[LAK on r2SCAN geometries] low-density amorphous InGaZnO4 (4.75 g/cm³), Ga atom (neighbours O at 1.80, 1.83 and 1.89 Å; H at 1.57 Å; nearest metal Zn at 2.72 Å; 1.57 Å from the defect) at an O vacancy holding two H (charge 0; as two H on metals; the missing O was bonded to 2 In and 1 Ga; nearest metals Ga at 1.9 Å, In at 2.3 Å, In at 2.3 Å, In at 3.5 Å and Zn at 4.0 Å) (remark: such values missed their lab check; a learned potential made the glass): ⁷¹Ga quadrupole coupling C_Q (eQV_zz/h) = 22.8 MHz, EFG asymmetry parameter η = 0.42